DFT results

Calculations on monoclinic (P21/c) ZrO2 with Nd on 6.25% of the cation sites and compensating vacancies on 1.56% of the O sites (clamped to the polar phase's (111) plane at +2% biaxial strain, in its own lowest orientation, one quasi-random Zr30Nd2O63 cell) with HSE06 on r2SCAN+rVV10 geometries (remark: not checked against measurements; 4f levels left out) yield a theoretical band gap (counting any defect levels) of 5.00 eV. Calculations on rutile TiO2 with 2 Sc for Ti and 1 Mo for Ti in 16 formula units (lowest arrangement found, stress-free, space group Fmm2) with DD-PBE0 on r2SCAN+rVV10 geometries (remark: not checked against measurements; the rutile cell can't hold a distortion that may lower it; functionals give different space groups) yield a theoretical band gap of 2.92 eV. Calculations on α-In2Se3-prototype monolayer AlInSe2Te (top to bottom Se-In-Te-Al-Se) (the polar form is the one with its fourfold metal below, in the reversed form with its fourfold metal above, on the polar form's lattice) with GGA-PBEsol (remark: not checked against measurements; the polar form is unstable) yield a theoretical band gap of 0.56 eV. Calculations on scandium-doped ZrO2 in the polar Pca2_1 phase, Sc on 12.5% of cation sites with compensating V_O on 3.12% of O sites (clamped to the polar phase's (111) plane at 0% biaxial strain, in its own lowest orientation, one quasi-random Zr28Sc4O62 cell) with DFT-LDA (remark: not checked against measurements; the best-oriented polar phase is strongly distorted) yield a theoretical band gap (counting any defect levels) of 3.67 eV.